Calculated properties

Within HSE06+D3(BJ), the point defect Zn_{Ti} in 1T-TiTe2 (substituted fraction x = 1/9) is found to have a DOS within ~0.4 eV of EF of 0.296 states/eV per atom.
Within GGA-PBEsol, the point defect In_{Ga} (5-fold site) in Ca2Zn4Ga3Al [C222, #21] (substituted fraction x = 1/9) is found to have a DOS within ~0.4 eV of EF of 0.332 states/eV per atom.
Within GGA-PBEsol, GaAl3N3As [P3m1] is found to have a DOS within ~0.4 eV of EF of 0.196 states/eV per atom.
Within r2SCAN+SOC, the point defect Zn_{Mg} in Mg2Rh5B2Ge [P4/mbm, #127] (with 25% zinc) is found to have a DOS within ~0.4 eV of EF of 0.213 states/eV per atom.
Within r²SCAN, S substituting for B in YIr3B2 [P6/mmm] (1 in 12) is found to have a DOS within ~0.4 eV of EF of 0.306 states/eV per atom.
Ti substituting for Cu in Cu3AsS4 [P-43m] (1 in 12) was studied in LDA (remark: doubtful: the average over energy may be far from the value at the Fermi level itself, and can even change the other way), where its DOS within ~0.4 eV of EF equals 0.383 states/eV per atom.
The point defect Mg_{Sn} in Ca3CoIn3Sn2 [P-62m, #189] (substituted fraction x = 1/6) was studied in LDA, where its DOS within ~0.4 eV of EF equals 0.590 states/eV per atom.
Within r²SCAN, the point defect V_{Se}^{0} (next to 1 Sn and 2 Ta) in TaSn3S4Se4 [P2/m, #10] (periodic cell with 24 atoms) is found to have a DOS within ~0.4 eV of EF of 0.185 states/eV per atom.
Within HISS, BaNbAs [P4/nmm, #129] is found to have a DOS within ~0.4 eV of EF of 0.328 states/eV per atom.
A neutral S interstitial in NbW3S7Se [P3m1] (36-atom cell) was studied in GFN1-xTB (tight binding) (remark: doubtful: the cells may differ in a second way, such as a distortion that only some of them made, so their differences needn't come from the stated change), where its DOS within ~0.4 eV of EF equals 0.388 states/eV per atom.
A neutral C vacancy (site 1 of 4) in Ti5V3C4 [Cm] (36-atom cell) was studied in GGA-PBEsol, where its DOS within ~0.4 eV of EF equals 0.760 states/eV per atom.
Within r²SCAN, the point defect La_{Ca} (next to 8 Ag) in Ca3Ag2Ga [P4/mmm, #123] (with 8.33% lanthanum) (remark: doubtful) is found to have a DOS within ~0.4 eV of EF of 0.630 states/eV per atom.
Within LDA, Cs4RbKAs2 [P-6m2] (remark: doubtful: the average over energy may be far from the value at the Fermi level itself, and can even change the other way) is found to have a DOS within ~0.4 eV of EF of 0.634 states/eV per atom.
Within rev-vdW-DF2, the point defect Se_{W}^{0} (site 2 of 2) in NbW3S6Se2 [P-6m2, #187] (periodic cell with 36 atoms) is found to have a DOS within ~0.4 eV of EF of 0.297 states/eV per atom.
Within MS-PBEl, the point defect Ba_{La} in LaScC [Pmmn, #59] (substituted fraction x = 1/12) is found to have a DOS within ~0.4 eV of EF of 0.831 states/eV per atom.
Within GGA-PBEsol, VCr8 [I4/mmm, #139] is found to have a DOS within ~0.4 eV of EF of 0.649 states/eV per atom.
MoTaS2Se2 [P-6m2, #187] was studied in vdW-DF-cx, where its DOS within ~0.4 eV of EF equals 0.453 states/eV per atom.
The point defect Kr_{i}^{0} in La2Pd6BSn [C2/m, #12] (periodic cell with 30 atoms) was studied in r2SCAN+D3(BJ)+SOC, where its DOS within ~0.4 eV of EF equals 0.430 states/eV per atom.
Sc3Hf2N4 [C2/m, #12] was studied in r2SCAN+rVV10+SOC, where its DOS within ~0.4 eV of EF equals 0.297 states/eV per atom.
The point defect V_{Y}^{0} (next to 1 C, 1 N and 4 O) in Y4CNO2 [I4/mmm, #139] (periodic cell with 32 atoms) was studied in r²SCAN, where its DOS within ~0.4 eV of EF equals 0.108 states/eV per atom.
Zr2Ti4NbN7 [Immm, #71] was studied in HSE, where its DOS within ~0.4 eV of EF equals 0.326 states/eV per atom.
Within HSE, SrNbIr2Al [I-4m2, #119] is found to have a DOS within ~0.4 eV of EF of 0.648 states/eV per atom.
The point defect Pb_{In} (10-fold site) in Ag4In5 [C2/m, #12] (substituted fraction x = 1/15) was studied in HISS, where its DOS within ~0.4 eV of EF equals 0.267 states/eV per atom.
Within OFR2, Mo3Se3I [R-3] is found to have a DOS within ~0.4 eV of EF of 0.505 states/eV per atom.
Within r²SCAN, the point defect Li_{Zn} in LaPt4Zn [Cmmm, #65] (substituted fraction x = 1/6) is found to have a DOS within ~0.4 eV of EF of 0.401 states/eV per atom.
AgCuIn4 [Cccm, #66] was studied in HSE, where its DOS within ~0.4 eV of EF equals 0.316 states/eV per atom.
The point defect Cu_{Ni} in CoNi2Al4 [R-3m, #166] (substituted fraction x = 1/8) was studied in GGA-PBEsol, where its DOS within ~0.4 eV of EF equals 0.306 states/eV per atom.
Within r2SCAN+SOC, Nb substituting for Ta in TaTi3Si2Ge2 [Pmm2] (1 in 4) is found to have a DOS within ~0.4 eV of EF of 0.517 states/eV per atom.
The point defect In_{Sn} in Zr3Sn [Pm-3m, #221] (substituted fraction x = 1/8) was studied in r²SCAN, where its DOS within ~0.4 eV of EF equals 1.111 states/eV per atom.
Ti2InGa [P4/mmm, #123] was studied in HSE, where its DOS within ~0.4 eV of EF equals 0.485 states/eV per atom.
Within v2-sregTM, the point defect V_{Y}^{0} in YZrPSe [R3m, #160] (periodic cell with 28 atoms) is found to have a DOS within ~0.4 eV of EF of 0.378 states/eV per atom.
Within LDA, PtCuAl6 [Pmmm] is found to have a DOS within ~0.4 eV of EF of 0.326 states/eV per atom.